We ran r²SCAN shifted to the HSE06 gap on AcNpN3 (space group R-3c) and found that its calculated onset energy in excess of the band gap E_g is 0.46 eV, its E_onset (direct absorption, α = 10/μm) is 2.34 eV, its coefficient of direct absorption for 589 nm light is 0.41 per μm and its ideal solar cell efficiency η (thickness L = 0.5 μm, direct absorption) is 15.6 %.
We ran r²SCAN on ZrTaZn4 (space group F-43m) and found that its magnitude of the Ta quadrupole coupling constant is 447 MHz, its maximum tantalum nuclear quadrupole resonance (NQR) frequency is 95.9 MHz, its electric field gradient (EFG) V_zz at zinc nuclei is 4.88 ×10²¹ V/m², its quadrupole asymmetry parameter for zinc is 0.00, its magnitude of the Zn quadrupole coupling constant is 14.4 MHz and its maximum zinc nuclear quadrupole resonance (NQR) frequency is 4.32 MHz.
When LaN₇Si₄Sr (space group P6₃mc) is calculated with r²SCAN, the in-plane electron effective mass m*_ab is 0.44 m₀ and the c-axis electron effective mass is 0.50 m₀.
When C₇H₈AuBrN₂ (space group P1̄) is calculated with r²SCAN+rVV10, the effective mass of holes at an angle of 6° to [011̄] is 4.2 m₀, the hole effective mass at 5° from the normal to the bc plane is 7.8 m₀ and the effective mass of holes at an angle of 13° to [011] is 28 m₀.
We ran r²SCAN on Au₂LaO₁₆S₄ (space group C2/m) and found that its dE_g/dP is -5.5 meV/GPa, its calculated hydrostatic deformation potential of the gap (dE_g/dlnV) is 0.15 eV, its calculated direct-gap volume deformation potential a_V is 0.08 eV, its slope of ln(magnetic moment) vs. ln(volume) is 0.04 and its hydrostatic bulk modulus is 27.5 GPa.
When GaHf₂Sb₃ (space group P4̄m2) is calculated with r²SCAN, the number of 5d electrons per hafnium atom in filled states is 3.2, the centre of gravity of the occupied Hf 5d states with respect to the Fermi energy is -2.27 eV, the number of 4s electrons per gallium atom in filled states is 1.2, the centre of gravity of the occupied Ga 4s states with respect to the Fermi energy is -6.42 eV, the number of 4p electrons per gallium atom in filled states is 2.3 and the number of 5s electrons per antimony atom in filled states is 1.5.
When O₇P₄S (space group P1̄) is calculated with r²SCAN+rVV10, the density of states effective mass for electrons is 2.4 m₀, the N_C (300 K) is 9.1e+19 cm⁻³, the CB1–CB2 separation is 0.15 eV, the effective mass (holes) is 2.8 m₀, the hole DOS effective mass is 4.6 m₀ and the valence-band effective DOS at room temperature is 2.5e+20 cm⁻³.
When Ir₆MoRh (space group P6̄m2) is calculated with r²SCAN, the mean Bader basin volume V_Bader of Mo is 11.6 Å3, the mean Bader basin volume V_Bader of Rh is 12.8 Å3 and the mean Bader basin volume V_Bader of Ir is 15.0 Å3.